- Cs₄NNaPbS₃ in P1̄: DFT-r2SCAN volume 36.5 Å³/atom
- D019 GaMn₃ in P6₃/mmc: DFT-r2SCAN volume 14.5 Å³/atom
- Al₆Fe₃MoSi₂ in P4/mmm: DFT-r2SCAN shear modulus 121.2 GPa, Young's modulus 283 GPa
- AgNO₅V in P2₁/m: HSE06+D3 formation energy -1.06 eV/atom
- GeHfO₆Zn₂ in P4₂/mcm: DFT-r2SCAN density 6.95 g/cm³, energy above competing phases 286 meV/atom, cohesive energy 5.10 eV/atom
- cesium magnesium fluoride in Pm3̄m: DFT-r2SCAN volume 14.8 Å³/atom
- ZrMnAs2 in P-3m1: DFT-r2SCAN largest atomic moment 3.95 μB, magnetisation 0.00 T, size of the spin polarisation at Fermi level 0.00 %, lead of parallel spins over the best other order -17 meV per magnetic atom
- CCr₃Zn₃ in Fd3̄m: DFT-r2SCAN density 7.15 g/cm³, energy above competing phases 98 meV/atom, cohesive energy 3.19 eV/atom, states at Fermi level 0.23 per eV per atom